Compound  Symmetry  Case  Theory  Remark  Result  expt.
In2AlSb3(100) slab  I-4m2  9.1 Å slab  HSE06@PBE  -  computed minimum direct band gap 1.368 eV  -
Ga2AlNP2(010) slab  Cm  3.7 Å slab  PBE0@PBE  -  valence band maximum below the vacuum level 6.75 eV  -
NiAl  R-3m  lithium substitutional on nickel, 1 in every 16 substituted  DFT (PBE)  -  cell length a 2.735 Å; lattice parameter c 11.77 Å; average nearest-neighbor distance at the 12-coordinate dopant site 2.658 Å; relative change in volume per atom 0.834 %  -
GaAlNAs  R3m  neutral Ga vacancy, 28-atom cell, from the pure elements  MACE-MPA-0 (machine-learned potential)  -  E_form 1.60 eV  -
Al2SeS  -  P substituting for Se in a sheet, 1 in 9  DFT (PBE)  -  valence band maximum below the vacuum level 5.58 eV  -
ZrSn3C4  P-43m  -  DFT (PBE)  -  formation energy from the elements 0.56 eV/atom  -
In4AlP2As3  C2  (100) surface, 9.4 Å film  SCAN  doubtful: it includes the strain energy of another functional's geometry  specific surface energy 0.90 J/m^2  -
Nb2O5  Pbam  tungsten substitutional on niobium, 1 in every 8 substituted  DFT (LDA)  -  computed widest band gap in the vicinity of the Fermi level 2.529 eV; computed gap between the highest occupied and lowest unoccupied levels 0.000 eV  undoped Nb2O5 (phase not stated): band gap 3.4 eV (approximate)
rutile-type SiO2(100) slab  -  16.9 Å slab  SCAN  -  valence band maximum below the vacuum level 9.02 eV  SiO2 (amorphous): ionisation energy 9.4 eV
NaTl(110) slab  Pm-3m  13.6 Å slab  PBE+D3(BJ)  -  computed band-gap energy 0.00 eV  -
Ta2TiVSi8  Cm  -  PET-MAD-S 1.6 (machine-learned potential)  -  bulk modulus 149 GPa  -
LiGaSSe  P3m1  neutral missing sulfur atom, 36-atom host supercell, chemical potentials taken from the elemental phases  DFT (PBEsol)  doubtful: it includes the strain energy of another functional's geometry  E_form 2.34 eV  -
PtSSe  P2_1/m  2D sheet, 2-layer slab  DFT (PBE)  -  computed minimum direct band gap 0.992 eV  -
rhombohedral SbI3  R-3  2D sheet, 2-layer slab  hybrid DFT (HSE06)  -  computed minimum direct band gap 2.750 eV  bulk SbI3 (R-3): band gap 2.3 eV
BaRhAgAs2(100) slab  I-4m2  8.9 Å slab  PET-MAD-S 1.6 (machine-learned potential)  -  specific surface energy 0.59 J/m^2  -
TiSiO4(100) slab  Cmmm  9.4 Å slab  DFT (PBE)  -  mean distance to the closest neighbouring atom 1.790 Å; z_max − z_min of the slab's atomic positions 8.773 Å; shortest interatomic distance 1.699 Å  -